## gaseous AlPhCl, name: chloro(phenyl)aluminium
binary-encounter-Bethe (BEB) theory on Hartree-Fock orbitals with an ωB97M-V threshold results
remark: not checked against measurements
Maxwell-averaged electron ionisation rate coefficient ⟨σv⟩ at T$_e$ = 2 eV: 8.6e-16 m³/s
Maxwell-averaged electron ionisation rate coefficient ⟨σv⟩ at T$_e$ = 3 eV: 5.4e-15 m³/s
Maxwell-averaged electron ionisation rate coefficient ⟨σv⟩ at T$_e$ = 5 eV: 3e-14 m³/s
Maxwell-averaged electron ionisation rate coefficient ⟨σv⟩ at T$_e$ = 10 eV: 1.4e-13 m³/s

## self-trapped holes (a peroxide at charge +2) in amorphous InGaZnO4 of low density (5.53 g/cm³), on atoms within a few Å of an O site at the top of the valence band, originally bonded to Ga at 1.84 Å, Zn at 1.87 Å, Zn at 1.91 Å, Fermi level at the conduction band minimum, against the perfect film
DFT-r2SCAN results
remark: a learned potential made the glass; not checked against measurements, and a related check on crystals missed; a single hole may be bound too weakly; one site in one model; the holes would rather be in the valence band
ΔE$_f$ (charge +1): 1.52 eV

## 6-atom Ir cluster on β-Si$_3$N$_4$(10$\bar{1}$0) with 4.5 NH$_2$ and 4.5 NH per nm², before reaction with the surface
HSE06+D3(BJ)//r²SCAN+rVV10 results
remark: the same calculation in r2SCAN+rVV10 missed its lab check; may include a change of the surface itself; an atom lies within the surface; the flat form isn't level
energy of the heaped or upright form less the flat-lying form: -1.06 eV

## gas-phase dissociation c-C4F7⁻ → C4F6 (SMILES FC1(F)[C]C(F)(F)C1(F)F) + F⁻, parent molecule: heptafluorocyclobutyl radical
ωB97M-V//ωB97X-D3(BJ) results
remark: not checked against measurements
energy change on dissociation at 0 K: 5.09 eV